Calculated properties

Q: What does HSE give for HgMg2ZnSeTe3 (space group Amm2, #38)?
A: The maximum phonon frequency at Γ (simulation cell) is 280.3 cm^-1 and the enthalpy of mixing ΔH_mix from the Amm2 end members HgZn3SeTe3 and HgMg3SeTe3 is 22.95 meV per atom.

Q: What does rVV10 give for PbI2 (space group Cmc21)?
A: The maximum phonon frequency at Γ (simulation cell) is 121.8 cm^-1.

Task: estimate the HSE06+D3 result for LiAgTeBr6 (space group R3, #146).
Answer: maximum phonon frequency at Γ (simulation cell) 235.9 cm^-1 and enthalpy of mixing ΔH_mix from the R-3 end members Ag2TeBr6 and Li2TeBr6 4.295 meV per atom

Task: estimate the MACE-MPA-0 (machine-learned potential) result for FeBe3 (space group P4/mmm, #123) (+0.8% uniaxial strain along [110]) (remark: not the ground state).
Answer: maximum phonon frequency at Γ (simulation cell) 574.8 cm^-1, strain energy per atom 0.321 meV per atom and uniaxial stress (tension positive) 1.551 GPa

Q: What does PET-OMAD-S (machine-learned potential) give for InGaSeS (space group Pm, #6)?
A: The maximum phonon frequency at Γ (simulation cell) is 384.1 cm^-1 and the enthalpy of mixing ΔH_mix from the P21/m end members InGaS2 and InGaSe2 is 6.07 meV per atom.

Q: What does GGA-PBEsol give for Cd2As2O7 (cadmium diarsenate) (space group C2/c, #15)?
A: The maximum phonon frequency at Γ (simulation cell) is 908.0 cm^-1.

Task: estimate the r2SCAN+D3(BJ)-ATM result for CsAt (caesium astatide) (space group Pm-3m, #221).
Answer: maximum phonon frequency at Γ (simulation cell) 60.89 cm^-1

Q: What does GGA-PBEsol give for SrTiO3 (space group Pnma) (on the lattice of CaTiO3)?
A: The maximum phonon frequency at Γ (simulation cell) is 900.4 cm^-1.

Q: What does r²SCAN give for Ag4PbSiS6 (space group Cm, #8)?
A: The maximum phonon frequency at Γ (simulation cell) is 526.0 cm^-1 and the enthalpy of mixing ΔH_mix from the Cmc21 end members Ag2PbS3 and Ag2SiS3 is 2.142 meV per atom.

Q: What does GGA-PBEsol give for MgO2 (magnesium dioxide) (space group Pnnm, #58)?
A: The maximum phonon frequency at Γ (simulation cell) is 922.5 cm^-1.

Task: estimate the rigid-ion Morse (force field) result for BaMg7O8 (space group P-6m2, #187).
Answer: maximum phonon frequency at Γ (simulation cell) 783.6 cm^-1

Task: estimate the SevenNet-0 (machine-learned potential) result for Sr2CdAgIn2 (space group Cm, #8).
Answer: maximum phonon frequency at Γ (simulation cell) 109.0 cm^-1 and enthalpy of mixing ΔH_mix from the Imm2 end members SrAgIn and SrCdIn -6.567 meV per atom

Task: estimate the MACE-MPA-0 (machine-learned potential) result for KSeBiS (space group Cm, #8).
Answer: maximum phonon frequency at Γ (simulation cell) 349.7 cm^-1

Q: What does r2SCAN+D3(BJ) give for Hf2H4Se3S (space group Cm) (remark: doubtful: the differences between the cells may be largely numerical noise or rounding)?
A: The maximum phonon frequency at Γ (simulation cell) is 4357 cm^-1.

Q: What does r²SCAN give for Sr3CaHg2Ge2 (space group P-4m2)?
A: The maximum phonon frequency at Γ (simulation cell) is 164.7 cm^-1 and the enthalpy of mixing ΔH_mix from the Fm-3m end members Sr2HgGe and Ca2HgGe is 7.097 meV per atom.

Task: estimate the SevenNet-0 (machine-learned potential) result for NbVO5 (space group Ama2, #40).
Answer: maximum phonon frequency at Γ (simulation cell) 970.2 cm^-1 and enthalpy of mixing ΔH_mix from the Cc end members V2O5 and Nb2O5 -26.14 meV per atom